First-principles data

ZrN (zirconium nitride) (No. 194), under biaxial strain of -1.5% in the (0001) plane by PBE => lowest q = 0 optical phonon frequency ν_opt (minus sign if imaginary) 176.8 cm⁻¹
Ba2Sn2Se3Te3 (Cm) by MACE-MPA-0 (machine-learned potential) (remark: doubtful: it relaxed to a cell whose proportions differ from the given one's by over 8%) => lowest q = 0 optical phonon frequency ν_opt (minus sign if imaginary) -45.78 cm⁻¹
AlInSc2N4 (No. 123) by PBEsol => lowest q = 0 optical phonon frequency ν_opt (minus sign if imaginary) -59.68 cm⁻¹
t-tellurium, under uniaxial strain of +2.4% in the [0001] direction by PBE => lowest q = 0 optical phonon frequency ν_opt (minus sign if imaginary) 78.78 cm⁻¹
Zr2PbBaO6 (No. 6) by MACE-MPA-0 (machine-learned potential) => lowest q = 0 optical phonon frequency ν_opt (minus sign if imaginary) -27.62 cm⁻¹
WSSe, sheet, -1.6% biaxial strain in its plane by PET-MAD-S 1.6 (machine-learned potential) => lowest q = 0 optical phonon frequency ν_opt (minus sign if imaginary) 187.6 cm⁻¹
beta-strontium cyanamide by PBE => lowest q = 0 optical phonon frequency ν_opt (minus sign if imaginary) 189.0 cm⁻¹, mean clamped-ion dielectric constant 3.149, polarization-averaged long-wavelength refractive index 1.775, extraordinary minus ordinary refractive index 0.444
Sc3GaCdZnO8 (No. 160) by r2SCAN+D3(BJ) => lowest q = 0 optical phonon frequency ν_opt (minus sign if imaginary) 114.5 cm⁻¹
AlCo2Mo (No. 123) by SevenNet-l3i5 (machine-learned potential) => lowest q = 0 optical phonon frequency ν_opt (minus sign if imaginary) -68.71 cm⁻¹
CuInSe2 (P-4m2) by PET-OMat-S (machine-learned potential) => lowest q = 0 optical phonon frequency ν_opt (minus sign if imaginary) 50.33 cm⁻¹
Mg3SeTe2 (No. 44), under biaxial strain of +1.5% in the (010) plane by LDA => lowest q = 0 optical phonon frequency ν_opt (minus sign if imaginary) 51.42 cm⁻¹
Ga2BiN3 (No. 44) by MACE-MPA-0+D3(BJ) (machine-learned potential) => lowest q = 0 optical phonon frequency ν_opt (minus sign if imaginary) 84.50 cm⁻¹